Relaxed structures from a DFT study of an adlayer of HfCp on Si-terminated HfSi(210) (axes b < c < a)

They can include metastable forms and reference structures, such as a clean host or a free molecule. Learned potentials proposed many of the starting structures, and made any amorphous part.

A slab (C15H15Hf51Si48), relaxed in rev-vdW-DF2 with the first 40 atoms held:
129
Lattice="14.6273 0 0 -0.3528 14.6231 0 0 0 25" pbc="T T F"
Si 0.354 1.42 6
Si 6.852 2.216 6
Si 11.236 5.076 6
Si 3.107 5.872 6
Si 7.491 8.732 6
Si 13.99 9.527 6
Si 3.746 12.387 6
Si 10.244 13.183 6
Hf 12.425 0.544 6.156
Hf 2.293 3.295 6.156
Hf 8.68 4.2 6.156
Hf 13.176 6.951 6.156
Hf 4.935 7.856 6.156
Hf 9.431 10.607 6.156
Hf 1.19 11.512 6.156
Hf 5.686 14.262 6.156
Hf 9.094 0.878 6.669
Hf 13.59 3.629 6.669
Hf 5.349 4.534 6.669
Hf 9.845 7.285 6.669
Hf 1.604 8.19 6.669
Hf 6.1 10.94 6.669
Hf 12.486 11.846 6.669
Hf 2.355 14.596 6.669
Si 4.535 1.957 6.825
Si 11.034 2.753 6.825
Si 0.79 5.613 6.825
Si 7.289 6.409 6.825
Si 11.673 9.269 6.825
Si 3.543 10.065 6.825
Si 7.928 12.925 6.825
Si -0.201 13.721 6.825
Si 4.901 0.217 8.543
Si 9.285 3.077 8.543
Si 1.156 3.873 8.543
Si 5.54 6.732 8.543
Si 12.038 7.528 8.543
Si 1.795 10.388 8.543
Si 8.293 11.184 8.543
Si 12.677 14.044 8.543
Hf 7.516 8.586 8.71
Hf 13.844 9.55 8.708
Hf 0.345 1.285 8.756
Hf 6.723 2.198 8.765
Hf 11.228 4.949 8.775
Hf 2.983 5.849 8.755
Hf 3.714 12.259 8.755
Hf 10.108 13.16 8.782
Hf 3.397 2.563 9.242
Hf 7.923 5.289 9.239
Hf 14.271 6.181 9.232
Hf 4.159 8.944 9.246
Hf 11.654 1.617 9.254
Si 1.592 8.083 9.305
Hf 10.549 9.872 9.289
Si 5.99 10.93 9.293
Hf 0.423 12.606 9.253
Hf 6.791 13.543 9.266
Si 9.063 0.789 9.389
Si 13.499 3.583 9.359
Si 5.322 4.447 9.351
Si 9.765 7.26 9.412
Si 12.472 11.762 9.384
Si 2.27 14.567 9.353
Si -0.139 8.345 10.966
Si 6.297 9.194 10.996
Hf 8.147 11.155 11.132
Hf 4.816 0.221 11.201
Hf 9.283 3.001 11.197
Hf 1.058 3.874 11.2
Hf 5.548 6.646 11.221
Hf 11.976 7.535 11.227
Hf 1.76 10.255 11.234
Hf 12.668 13.968 11.181
Si 10.784 12.022 11.321
Si 7.393 1.067 11.392
Si 13.826 1.92 11.363
Si 3.627 4.743 11.357
Si 10.094 5.601 11.376
Si 2.581 12.878 11.359
Hf 1.494 0.604 11.622
Hf 6.002 3.333 11.622
Hf 12.382 4.245 11.637
Hf 2.237 7.026 11.628
Hf 4.88 11.529 11.603
Hf 13.22 10.59 11.684
Hf 9.386 14.248 11.715
Hf 8.569 7.983 11.759
Si 7.769 5.28 12.029
Si 0.264 12.66 12.048
Si 11.5 1.656 12.055
Si 3.416 2.409 12.052
Si 6.785 13.338 12.108
Si 14.313 6.096 12.158
Si 4.057 8.969 12.2
Si 10.629 9.721 12.169
Hf 0.221 8.534 13.476
Hf 6.591 9.656 13.515
Hf 9.239 11.483 13.78
H 9.946 0.192 13.958
H 9.041 7.608 14.005
H 12.835 10.962 14.186
C 8.151 8.197 14.335
H 11.821 13.327 14.337
C 9.635 13.829 14.464
H 6.559 6.613 14.56
H 11.921 8.469 14.728
C 13.409 10.146 14.651
C 10.852 13.146 14.799
C 6.941 7.587 14.855
C 12.892 8.864 15.02
C 8.316 9.504 15.041
H 0.728 11.142 15.139
C 0.077 10.277 15.241
H 9.352 9.81 15.335
C 8.61 13.336 15.345
H 7.576 13.674 15.357
C 13.882 8.191 15.774
C 6.348 8.471 15.775
C 10.564 12.199 15.805
C 0.375 9.068 15.915
C 7.154 9.623 15.919
H 13.804 7.184 16.175
C 9.181 12.34 16.157
H 5.383 8.318 16.256
H 11.276 11.516 16.263
H 1.296 8.844 16.449
H 6.929 10.463 16.571
H 8.668 11.765 16.923

A slab (C20H20Hf52Si48), relaxed in rev-vdW-DF2 with the first 40 atoms held:
140
Lattice="14.6273 0 0 -0.3528 14.6231 0 0 0 25" pbc="T T F"
Si 0.354 1.42 6
Si 6.852 2.216 6
Si 11.236 5.076 6
Si 3.107 5.872 6
Si 7.491 8.732 6
Si 13.99 9.527 6
Si 3.746 12.387 6
Si 10.244 13.183 6
Hf 12.425 0.544 6.156
Hf 2.293 3.295 6.156
Hf 8.68 4.2 6.156
Hf 13.176 6.951 6.156
Hf 4.935 7.856 6.156
Hf 9.431 10.607 6.156
Hf 1.19 11.512 6.156
Hf 5.686 14.262 6.156
Hf 9.094 0.878 6.669
Hf 13.59 3.629 6.669
Hf 5.349 4.534 6.669
Hf 9.845 7.285 6.669
Hf 1.604 8.19 6.669
Hf 6.1 10.94 6.669
Hf 12.486 11.846 6.669
Hf 2.355 14.596 6.669
Si 4.535 1.957 6.825
Si 11.034 2.753 6.825
Si 0.79 5.613 6.825
Si 7.289 6.409 6.825
Si 11.673 9.269 6.825
Si 3.543 10.065 6.825
Si 7.928 12.925 6.825
Si -0.201 13.721 6.825
Si 4.901 0.217 8.543
Si 9.285 3.077 8.543
Si 1.156 3.873 8.543
Si 5.54 6.732 8.543
Si 12.038 7.528 8.543
Si 1.795 10.388 8.543
Si 8.293 11.184 8.543
Si 12.677 14.044 8.543
Hf 6.717 2.209 8.747
Hf 7.51 8.594 8.742
Hf 13.85 9.543 8.698
Hf 0.344 1.283 8.753
Hf 11.236 4.942 8.766
Hf 2.982 5.851 8.751
Hf 3.723 12.254 8.751
Hf 10.109 13.156 8.805
Hf 3.39 2.562 9.246
Hf 7.924 5.284 9.224
Hf 14.28 6.177 9.229
Hf 0.423 12.603 9.247
Hf 6.774 13.542 9.207
Hf 11.655 1.615 9.254
Si 5.316 4.447 9.344
Si 1.606 8.083 9.311
Hf 4.179 8.95 9.273
Hf 10.546 9.864 9.28
Si 2.264 14.569 9.342
Si 9.07 0.784 9.38
Si 13.5 3.577 9.358
Si 9.773 7.249 9.393
Si 6.004 10.927 9.351
Si 12.47 11.755 9.376
Si -0.126 8.34 10.962
Si 6.325 9.199 11.115
Hf 4.778 0.289 11.154
Hf 9.308 3.005 11.188
Hf 1.055 3.866 11.197
Hf 5.56 6.632 11.202
Hf 12.004 7.492 11.209
Hf 1.782 10.248 11.232
Hf 12.671 13.947 11.185
Si 7.392 1.162 11.315
Hf 8.156 11.186 11.258
Si 2.583 12.894 11.305
Si 13.818 1.903 11.361
Si 3.617 4.75 11.355
Si 10.108 5.586 11.354
Si 10.794 11.989 11.376
Hf 1.484 0.599 11.616
Hf 5.979 3.356 11.622
Hf 12.385 4.228 11.635
Hf 2.237 7.021 11.638
Hf 13.229 10.589 11.646
Hf 8.62 7.963 11.715
Hf 4.877 11.551 11.712
Hf 9.349 14.223 11.711
Si 6.709 13.507 11.86
Si 7.786 5.255 11.98
Si 11.485 1.62 12.065
Si 3.387 2.428 12.067
Si 14.315 6.078 12.144
Si 10.71 9.634 12.125
Si 0.275 12.649 12.051
Si 4.083 8.927 12.215
Hf 0.215 8.495 13.486
H 3.57 11.672 13.564
H 9.036 7.178 13.815
Hf 6.598 9.462 13.771
Hf 9.401 11.101 13.946
Hf 6.737 12.362 14.15
H 10.023 14.371 14.135
C 4.4 12.002 14.244
H 6.504 6.305 14.296
C 8.229 7.744 14.334
H 4.067 14.226 14.342
H 12.121 12.736 14.502
C 6.969 7.183 14.738
C 10.01 13.428 14.699
C 4.488 13.328 14.792
C 11.145 12.625 14.973
H 12.13 8.515 15.124
H 13.516 10.843 15.133
C 8.493 8.871 15.2
H 4.787 10.02 15.241
C 5.081 11.089 15.168
C 13.185 8.632 15.37
H 9.518 9.265 15.36
C 13.913 9.855 15.355
C 8.912 12.949 15.496
C 14.084 7.587 15.709
C 0.637 9.562 15.688
H 1.449 10.286 15.749
H 8.019 13.564 15.725
H 13.838 6.531 15.785
C 6.464 7.952 15.81
C 0.743 8.16 15.908
C 10.78 11.664 15.961
C 5.216 13.264 15.998
C 7.402 8.97 16.115
H 1.647 7.618 16.177
H 5.513 7.786 16.314
C 5.569 11.91 16.257
C 9.423 11.886 16.313
H 11.443 10.923 16.403
H 5.465 14.116 16.628
H 7.298 9.714 16.9
H 8.858 11.333 17.059
H 6.108 11.56 17.135

A slab (C20H20Hf52Si48), relaxed in rev-vdW-DF2 with the first 40 atoms held:
140
Lattice="14.6273 0 0 -0.3528 14.6231 0 0 0 25" pbc="T T F"
Si 0.354 1.42 6
Si 6.852 2.216 6
Si 11.236 5.076 6
Si 3.107 5.872 6
Si 7.491 8.732 6
Si 13.99 9.527 6
Si 3.746 12.387 6
Si 10.244 13.183 6
Hf 12.425 0.544 6.156
Hf 2.293 3.295 6.156
Hf 8.68 4.2 6.156
Hf 13.176 6.951 6.156
Hf 4.935 7.856 6.156
Hf 9.431 10.607 6.156
Hf 1.19 11.512 6.156
Hf 5.686 14.262 6.156
Hf 9.094 0.878 6.669
Hf 13.59 3.629 6.669
Hf 5.349 4.534 6.669
Hf 9.845 7.285 6.669
Hf 1.604 8.19 6.669
Hf 6.1 10.94 6.669
Hf 12.486 11.846 6.669
Hf 2.355 14.596 6.669
Si 4.535 1.957 6.825
Si 11.034 2.753 6.825
Si 0.79 5.613 6.825
Si 7.289 6.409 6.825
Si 11.673 9.269 6.825
Si 3.543 10.065 6.825
Si 7.928 12.925 6.825
Si -0.201 13.721 6.825
Si 4.901 0.217 8.543
Si 9.285 3.077 8.543
Si 1.156 3.873 8.543
Si 5.54 6.732 8.543
Si 12.038 7.528 8.543
Si 1.795 10.388 8.543
Si 8.293 11.184 8.543
Si 12.677 14.044 8.543
Hf 0.367 1.272 8.72
Hf 11.217 4.948 8.746
Hf 2.961 5.877 8.716
Hf 13.868 9.509 8.745
Hf 10.093 13.222 8.708
Hf 6.729 2.192 8.765
Hf 7.48 8.6 8.771
Hf 3.737 12.256 8.757
Hf 3.407 2.527 9.226
Hf 7.926 5.278 9.244
Hf 14.283 6.244 9.223
Hf 10.526 9.849 9.225
Hf 0.442 12.594 9.245
Hf 6.782 13.534 9.234
Hf 11.637 1.641 9.254
Si 13.489 3.627 9.332
Si 5.346 4.425 9.34
Hf 4.174 8.94 9.259
Si 6.014 10.91 9.346
Si 12.473 11.748 9.301
Si 9.057 0.804 9.417
Si 9.751 7.252 9.351
Si 1.594 8.104 9.408
Si 2.268 14.553 9.393
Si 13.794 1.859 11.031
Si 3.595 4.703 11.001
Si 10.71 12.019 10.96
Hf 4.833 0.224 11.185
Hf 9.32 3.004 11.214
Hf 5.502 6.61 11.228
Hf 11.916 7.613 11.17
Hf 1.821 10.335 11.194
Hf 8.184 11.2 11.222
Hf 1.033 3.854 11.304
Si -0.11 8.483 11.314
Hf 12.634 13.896 11.254
Si 7.39 1.126 11.42
Si 10.131 5.586 11.356
Si 6.332 9.215 11.368
Si 2.61 12.907 11.366
Hf 8.637 7.91 11.628
Hf 13.075 10.703 11.632
Hf 4.889 11.555 11.622
Hf 1.425 0.588 11.716
Hf 5.953 3.395 11.717
Hf 12.439 4.239 11.683
Hf 9.44 14.255 11.727
Hf 2.264 6.913 11.767
Si 14.188 6.209 11.94
Si 3.426 2.381 12.023
Si 7.809 5.324 12.017
Si 6.768 13.401 12.021
Si 4.007 8.966 12.063
Si 0.289 12.567 12.06
Si 11.587 1.694 12.163
Si 10.532 9.778 12.166
Hf 10.987 12.202 13.481
Hf 14.245 2.323 13.552
Hf 3.54 4.616 13.582
H 1.48 14.588 14.005
H 6.619 3.609 14.145
H 8.723 14.502 14.051
Hf 0.507 5.295 14.17
H -0.081 8.46 14.394
C 1.109 0.661 14.475
H 6.127 6.241 14.504
C 9.382 13.745 14.515
C 5.721 4.037 14.621
H 8.038 11.95 14.643
H 13.554 13.997 14.647
C 5.525 5.427 14.902
C 8.965 12.438 14.936
H 11.542 0.32 15.026
C 14.435 0.273 14.958
H 12.466 6.851 14.985
H 2.431 2.352 15.091
C -0.057 7.608 15.072
C 1.472 1.857 15.175
C 10.63 14.02 15.153
H 4.651 2.225 15.375
C 4.737 3.309 15.352
C 13.474 6.762 15.384
C 13.973 1.278 15.834
C 4.411 5.55 15.759
C 1.079 7.143 15.781
H 2.065 7.599 15.758
C 9.977 11.898 15.761
C 11.013 12.876 15.892
C 0.372 2.268 15.966
C 3.913 4.242 16.039
H 4.007 6.483 16.143
H 9.971 10.911 16.217
H 13.011 1.302 16.34
C 13.927 5.77 16.291
C 0.688 5.999 16.534
H 11.929 12.761 16.469
H 0.343 3.124 16.636
H 3.098 3.997 16.715
H 13.314 4.987 16.732
H 1.321 5.437 17.218

A slab (C20H20Hf52Si48), relaxed in rev-vdW-DF2 with the first 40 atoms held:
140
Lattice="14.6273 0 0 -0.3528 14.6231 0 0 0 25" pbc="T T F"
Si 0.354 1.42 6
Si 6.852 2.216 6
Si 11.236 5.076 6
Si 3.107 5.872 6
Si 7.491 8.732 6
Si 13.99 9.527 6
Si 3.746 12.387 6
Si 10.244 13.183 6
Hf 12.425 0.544 6.156
Hf 2.293 3.295 6.156
Hf 8.68 4.2 6.156
Hf 13.176 6.951 6.156
Hf 4.935 7.856 6.156
Hf 9.431 10.607 6.156
Hf 1.19 11.512 6.156
Hf 5.686 14.262 6.156
Hf 9.094 0.878 6.669
Hf 13.59 3.629 6.669
Hf 5.349 4.534 6.669
Hf 9.845 7.285 6.669
Hf 1.604 8.19 6.669
Hf 6.1 10.94 6.669
Hf 12.486 11.846 6.669
Hf 2.355 14.596 6.669
Si 4.535 1.957 6.825
Si 11.034 2.753 6.825
Si 0.79 5.613 6.825
Si 7.289 6.409 6.825
Si 11.673 9.269 6.825
Si 3.543 10.065 6.825
Si 7.928 12.925 6.825
Si -0.201 13.721 6.825
Si 4.901 0.217 8.543
Si 9.285 3.077 8.543
Si 1.156 3.873 8.543
Si 5.54 6.732 8.543
Si 12.038 7.528 8.543
Si 1.795 10.388 8.543
Si 8.293 11.184 8.543
Si 12.677 14.044 8.543
Hf 0.379 1.273 8.699
Hf 6.718 2.213 8.741
Hf 7.507 8.594 8.743
Hf 11.217 4.95 8.753
Hf 2.968 5.862 8.773
Hf 13.864 9.51 8.752
Hf 3.724 12.265 8.754
Hf 10.104 13.161 8.808
Hf 11.628 1.62 9.229
Hf 3.393 2.555 9.248
Hf 7.921 5.283 9.222
Hf 0.432 12.598 9.238
Hf 6.77 13.54 9.206
Si 13.486 3.615 9.305
Si 5.312 4.448 9.335
Hf 14.285 6.227 9.258
Hf 4.157 8.94 9.265
Hf 10.542 9.865 9.264
Si 5.996 10.923 9.349
Si 12.467 11.753 9.334
Si 9.064 0.781 9.392
Si 9.772 7.248 9.394
Si 1.575 8.105 9.366
Si 2.267 14.572 9.39
Si 13.782 1.865 10.954
Si 6.319 9.187 11.119
Hf 4.797 0.293 11.16
Hf 9.32 2.997 11.196
Hf 1.021 3.818 11.232
Hf 5.556 6.619 11.192
Hf 12.015 7.475 11.185
Hf 1.833 10.299 11.196
Hf 12.69 13.934 11.208
Si 7.398 1.166 11.303
Hf 8.146 11.18 11.26
Si 10.783 11.992 11.345
Si 2.604 12.925 11.331
Si 3.613 4.739 11.367
Si 10.111 5.576 11.363
Si -0.08 8.386 11.356
Hf 5.982 3.359 11.612
Hf 12.413 4.199 11.634
Hf 2.258 6.997 11.646
Hf 13.176 10.647 11.6
Hf 1.418 0.645 11.701
Hf 8.609 7.955 11.71
Hf 4.89 11.561 11.712
Hf 9.343 14.214 11.732
Si 6.713 13.516 11.861
Si 3.426 2.425 12.045
Si 7.795 5.249 11.981
Si 0.302 12.586 12.043
Si 14.313 6.044 12.105
Si 10.707 9.615 12.067
Si 11.527 1.622 12.158
Si 4.079 8.937 12.195
Hf 13.95 2.146 13.472
H 3.61 11.739 13.592
H 9.017 7.149 13.805
Hf 6.615 9.477 13.77
Hf 9.444 11.076 13.926
H 1.97 0.346 14.11
Hf 6.797 12.372 14.143
H 10.106 14.333 14.105
H 6.478 6.318 14.292
C 8.224 7.729 14.327
C 4.447 12.052 14.266
H 12.172 12.626 14.419
H 4.17 14.286 14.353
C 1.104 0.853 14.572
C 6.957 7.188 14.734
C 10.086 13.386 14.666
H 13.885 13.826 14.726
C 4.571 13.379 14.805
C 11.211 12.561 14.924
C 14.524 0.215 14.993
H 1.924 2.887 15.04
C 1.131 2.155 15.169
C 8.509 8.852 15.19
C 5.125 11.13 15.18
H 9.54 9.229 15.345
H 4.815 10.067 15.258
C 8.993 12.925 15.482
H 8.11 13.553 15.718
C 13.785 1.13 15.776
C 6.466 7.968 15.806
C 14.553 2.33 15.891
C 10.847 11.609 15.919
C 5.314 13.306 16.001
C 7.421 8.972 16.107
H 12.807 0.947 16.218
H 5.513 7.82 16.311
H 11.505 10.852 16.341
C 5.645 11.945 16.259
C 9.498 11.855 16.293
H 14.26 3.224 16.438
H 5.587 14.156 16.624
H 7.331 9.718 16.89
H 8.933 11.31 17.045
H 6.191 11.588 17.129

A slab (C20H20Hf52Si48), relaxed in rev-vdW-DF2 with the first 40 atoms held:
140
Lattice="14.6273 0 0 -0.3528 14.6231 0 0 0 25" pbc="T T F"
Si 0.354 1.42 6
Si 6.852 2.216 6
Si 11.236 5.076 6
Si 3.107 5.872 6
Si 7.491 8.732 6
Si 13.99 9.527 6
Si 3.746 12.387 6
Si 10.244 13.183 6
Hf 12.425 0.544 6.156
Hf 2.293 3.295 6.156
Hf 8.68 4.2 6.156
Hf 13.176 6.951 6.156
Hf 4.935 7.856 6.156
Hf 9.431 10.607 6.156
Hf 1.19 11.512 6.156
Hf 5.686 14.262 6.156
Hf 9.094 0.878 6.669
Hf 13.59 3.629 6.669
Hf 5.349 4.534 6.669
Hf 9.845 7.285 6.669
Hf 1.604 8.19 6.669
Hf 6.1 10.94 6.669
Hf 12.486 11.846 6.669
Hf 2.355 14.596 6.669
Si 4.535 1.957 6.825
Si 11.034 2.753 6.825
Si 0.79 5.613 6.825
Si 7.289 6.409 6.825
Si 11.673 9.269 6.825
Si 3.543 10.065 6.825
Si 7.928 12.925 6.825
Si -0.201 13.721 6.825
Si 4.901 0.217 8.543
Si 9.285 3.077 8.543
Si 1.156 3.873 8.543
Si 5.54 6.732 8.543
Si 12.038 7.528 8.543
Si 1.795 10.388 8.543
Si 8.293 11.184 8.543
Si 12.677 14.044 8.543
Hf 11.222 4.944 8.745
Hf 13.864 9.512 8.736
Hf 10.096 13.216 8.705
Hf 0.36 1.278 8.751
Hf 6.731 2.198 8.764
Hf 2.964 5.846 8.794
Hf 7.484 8.597 8.764
Hf 3.738 12.255 8.756
Hf 7.916 5.277 9.249
Hf 14.271 6.236 9.202
Hf 10.525 9.841 9.227
Hf 0.446 12.6 9.237
Hf 6.788 13.525 9.23
Hf 11.647 1.637 9.275
Hf 3.402 2.549 9.263
Si 5.331 4.439 9.338
Hf 4.172 8.934 9.251
Si 6.013 10.901 9.347
Si 12.472 11.746 9.298
Si 9.067 0.794 9.412
Si 13.494 3.611 9.356
Si 9.752 7.244 9.35
Si 1.586 8.099 9.39
Si 2.279 14.56 9.387
Si 10.717 12.01 10.954
Si 13.814 1.862 11.148
Hf 4.863 0.178 11.174
Hf 9.323 2.993 11.211
Hf 5.541 6.626 11.177
Hf 11.909 7.61 11.159
Hf 1.826 10.33 11.194
Hf 8.193 11.185 11.214
Hf 12.638 13.885 11.239
Hf 1.016 3.879 11.258
Si 3.647 4.69 11.309
Si 10.093 5.593 11.31
Si -0.104 8.492 11.306
Si 7.413 1.082 11.386
Si 6.334 9.215 11.357
Si 2.612 12.904 11.355
Hf 6.036 3.347 11.622
Hf 8.627 7.905 11.625
Hf 13.081 10.707 11.63
Hf 4.879 11.535 11.622
Hf 1.487 0.642 11.709
Hf 12.387 4.257 11.715
Hf 2.209 6.901 11.731
Hf 9.437 14.233 11.717
Si 14.193 6.215 11.847
Si 0.302 12.574 12.023
Si 6.775 13.363 12.021
Si 3.56 2.331 12.053
Si 7.781 5.312 12.076
Si 3.998 8.927 12.054
Si 11.58 1.649 12.184
Si 10.536 9.766 12.173
Hf 10.985 12.181 13.474
H 11.141 4.387 13.603
Hf 14.217 2.228 13.796
H 1.674 14.566 13.786
Hf 2.421 3.94 13.889
H 8.774 14.509 14.088
Hf 14.32 5.116 14.151
H 4.926 5.98 14.222
H 2.562 7.296 14.169
C 1.246 0.534 14.321
C 11.98 4.724 14.264
H 11.618 6.943 14.372
C 9.406 13.728 14.547
H 13.814 13.711 14.463
C 2.75 6.315 14.631
H 8.021 11.964 14.626
C 4.027 5.703 14.768
C 12.06 6.05 14.814
C -0.324 14.605 14.845
C 8.958 12.423 14.935
H 11.605 0.239 15.076
C 1.566 1.702 15.116
H 2.61 2.078 15.195
H 12.409 2.741 15.238
C 12.694 3.817 15.169
C 10.662 13.955 15.19
C 1.834 5.644 15.53
C 3.934 4.679 15.747
C 9.956 11.836 15.745
C 14.223 0.8 15.914
H 0.912 6.121 15.913
C 11.015 12.784 15.903
C 12.8 5.99 16.012
C 0.544 1.837 16.104
H 4.754 4.047 16.081
C 2.602 4.658 16.241
H 9.923 10.836 16.173
C 13.176 4.639 16.259
H 13.32 0.657 16.505
H 11.929 12.628 16.474
H 13.038 6.844 16.645
H 0.489 2.614 16.86
H 2.225 4.003 17.023
H 13.738 4.293 17.124

A slab (C25H25Hf53Si48), relaxed in rev-vdW-DF2 with the first 40 atoms held:
151
Lattice="14.6273 0 0 -0.3528 14.6231 0 0 0 25" pbc="T T F"
Si 0.354 1.42 6
Si 6.852 2.216 6
Si 11.236 5.076 6
Si 3.107 5.872 6
Si 7.491 8.732 6
Si 13.99 9.527 6
Si 3.746 12.387 6
Si 10.244 13.183 6
Hf 12.425 0.544 6.156
Hf 2.293 3.295 6.156
Hf 8.68 4.2 6.156
Hf 13.176 6.951 6.156
Hf 4.935 7.856 6.156
Hf 9.431 10.607 6.156
Hf 1.19 11.512 6.156
Hf 5.686 14.262 6.156
Hf 9.094 0.878 6.669
Hf 13.59 3.629 6.669
Hf 5.349 4.534 6.669
Hf 9.845 7.285 6.669
Hf 1.604 8.19 6.669
Hf 6.1 10.94 6.669
Hf 12.486 11.846 6.669
Hf 2.355 14.596 6.669
Si 4.535 1.957 6.825
Si 11.034 2.753 6.825
Si 0.79 5.613 6.825
Si 7.289 6.409 6.825
Si 11.673 9.269 6.825
Si 3.543 10.065 6.825
Si 7.928 12.925 6.825
Si -0.201 13.721 6.825
Si 4.901 0.217 8.543
Si 9.285 3.077 8.543
Si 1.156 3.873 8.543
Si 5.54 6.732 8.543
Si 12.038 7.528 8.543
Si 1.795 10.388 8.543
Si 8.293 11.184 8.543
Si 12.677 14.044 8.543
Hf 0.367 1.284 8.742
Hf 7.513 8.586 8.712
Hf 13.859 9.523 8.745
Hf 3.725 12.262 8.749
Hf 6.733 2.194 8.755
Hf 11.214 4.953 8.754
Hf 2.967 5.848 8.81
Hf 10.101 13.168 8.777
Hf 7.923 5.287 9.242
Hf 14.263 6.23 9.202
Hf 4.144 8.934 9.241
Hf 0.432 12.598 9.224
Hf 11.649 1.629 9.272
Hf 3.405 2.556 9.261
Si 13.486 3.615 9.35
Si 5.333 4.438 9.334
Hf 10.54 9.87 9.279
Si 5.992 10.918 9.294
Si 12.466 11.757 9.328
Hf 6.792 13.54 9.261
Si 9.071 0.786 9.4
Si 9.759 7.265 9.402
Si 1.578 8.095 9.392
Si 2.28 14.565 9.393
Si 6.294 9.173 11.008
Si 13.811 1.882 11.119
Hf 4.875 0.165 11.186
Hf 9.318 2.994 11.206
Hf 5.55 6.617 11.201
Hf 11.95 7.599 11.157
Hf 1.834 10.321 11.195
Hf 8.147 11.143 11.153
Hf 12.69 13.937 11.178
Hf 1.014 3.873 11.262
Si 3.648 4.683 11.346
Si 10.095 5.617 11.33
Si -0.084 8.483 11.309
Si 10.765 12.034 11.282
Si 7.417 1.063 11.378
Si 2.609 12.902 11.356
Hf 6.045 3.339 11.602
Hf 13.139 10.682 11.617
Hf 4.874 11.517 11.594
Hf 1.475 0.652 11.707
Hf 12.382 4.249 11.715
Hf 2.224 6.913 11.732
Hf 9.39 14.247 11.726
Hf 8.567 7.976 11.754
Si 14.211 6.203 11.857
Si 0.304 12.574 11.992
Si 3.574 2.311 12.063
Si 7.796 5.284 12.051
Si 6.785 13.322 12.092
Si 11.57 1.629 12.182
Si 4.058 8.948 12.154
Si 10.643 9.72 12.169
Hf 6.646 9.687 13.52
H 11.109 4.41 13.597
Hf 14.125 2.149 13.777
Hf 9.351 11.536 13.767
H 1.625 14.526 13.803
Hf 2.327 3.777 13.929
H 9.58 0.259 13.964
H 9.121 7.671 13.991
Hf 14.297 5.052 14.139
H 3.005 7.03 14.094
C 1.163 0.455 14.325
C 11.949 4.726 14.266
C 8.232 8.252 14.334
H 13.773 13.587 14.317
H 11.644 13.725 14.279
H 11.658 6.957 14.359
H 5.057 5.322 14.456
C 9.426 13.913 14.465
H 6.686 6.645 14.61
C 2.969 6.088 14.663
C 14.199 14.49 14.749
C 12.066 6.052 14.809
C 10.731 13.403 14.767
C 4.087 5.263 14.943
C 7.045 7.631 14.887
C 8.393 9.57 15.02
C 1.413 1.593 15.182
C 12.636 3.803 15.175
H 2.44 1.982 15.348
H 12.323 2.739 15.254
H 9.434 9.881 15.304
C 8.497 13.273 15.361
H 7.426 13.464 15.398
C 1.861 5.636 15.464
H 0.978 6.272 15.68
C 14.037 0.629 15.822
C 6.448 8.521 15.797
C 10.598 12.411 15.766
C 3.705 4.319 15.939
C 7.24 9.687 15.911
C 12.815 5.98 16.001
C 0.328 1.67 16.111
H 11.406 11.822 16.195
C 9.221 12.368 16.158
H 13.094 0.446 16.336
C 2.352 4.572 16.293
C 13.154 4.62 16.255
H 5.492 8.359 16.294
H 4.355 3.565 16.378
H 13.087 6.829 16.625
H 7.01 10.534 16.552
H 0.214 2.415 16.893
H 8.81 11.725 16.931
H 1.774 4.035 17.04
H 13.706 4.265 17.122
